DFT results

Compound  System  Functional  Remark  ΔEf w.r.t. 0.5 SrZrO₃ + 0.5 BaZrO₃ (both perovskite) [meV per formula unit]
perovskite cell of 8 SrZrO₃ units with 4 of its strontium atoms replaced by barium  single quasi-random supercell, zero stress  DFT-PBEsol  not checked against measurements  51.8